Crystal  Space group  Case  Theory  Remark  E_f [eV atom⁻¹]  expt.
Bi₂Ge₂Se₅  No. 160  -  rVV10  -  -0.30  -
Be₂Br₅ClCs₂  No. 8  -  DFT-PBEsol  -  -1.56  -
Pb₃Se₄Zn  No. 121  -  r2SCAN+rVV10+SOC  -  -0.37  -
CuNaO₄Sc₂  No. 166  (2+2) SL  DFT-PBEsol  -  -2.56  -
Pb6CdSTe6  R3m  -  optB88-vdW  doubtful: it includes the strain energy of another functional's geometry  -0.43  -
Z phase (CrNNb)  -  -  DFT-PBEsol  -  -0.90  -
W3Cr  Cmmm  -  DFT (LDA)  doubtful: it includes the strain energy of another functional's geometry  0.09  -
Al₅P₄Sb  No. 44  -  PET-OMAD-S (machine-learned potential)  -  -0.45  -
HfO₆SiSn₂  No. 146  -  rVV10  -  -2.40  -
BiCaISr  No. 160  -  DFT (r2SCAN)  -  -1.47  -
CNTa₂Ti₂  No. 44  -  r2SCAN+SOC  -  -0.92  -
CuHfSc₂  No. 123  -  MACE-MPA-0 (machine-learned potential)  -  -0.12  -
Lu2AlInO6  P21/c  -  WC  doubtful: it includes the strain energy of another functional's geometry  -3.10  -
Cu3Sn4  C2/m  -  PET-OMat-S (machine-learned potential)  -  0.00  -
Cd₂MgSe₄Zn  No. 160  -  hybrid DFT (HSE06)  -  -0.94  -
AgCu₂  No. 129  -  r2SCAN+SOC  -  0.18  -
La₃RuZn₂  No. 123  -  AM05  doubtful: it includes the strain energy of another functional's geometry  -0.16  -
AlF₄Ga₃S₄  No. 156  -  rVV10  -  -1.70  -
CuHfNi₂  No. 139  -  DFT (r2SCAN)  -  -0.34  -
Au₂In₂Sb  No. 164  -  BEEF-vdW  -  -0.09  -
ClFILa  No. 160  -  rSCAN  doubtful: it includes the strain energy of another functional's geometry  -3.09  -
Br₂OS  No. 11  -  r2SCAN+D3(BJ)  -  -0.60  -
NbFeP  F-43m  -  revTPSS  -  -0.67  -
CaO₅Ti₂  No. 59  -  DFT (r2SCAN)  -  -3.39  -
CuMo₆Pt  No. 200  -  hybrid DFT (HSE06)  doubtful: it includes the strain energy of another functional's geometry  0.07  -
Cu₄GeS₆Sn  No. 8  -  PET-OMAD-S (machine-learned potential)  -  -0.37  -
CuHf₂Ru  No. 225  -  DFT-PBEsol  -  -0.38  -
alpha-MgO₄S  -  -  DFT-PBEsol  -  -2.08  formation enthalpy -1284.9 kJ/mol (298 K)
SO2  Ima2  -  DFT (r2SCAN)  -  -1.07  -
Ga4PAs3  I-42m  -  DFT (r2SCAN)  -  -0.47  -
AuBa₂BrO₂  No. 166  -  DFT-PBEsol  -  -2.09  -
Rb7LiO4  P-43m  -  hybrid DFT (HSE06)  -  -0.85  -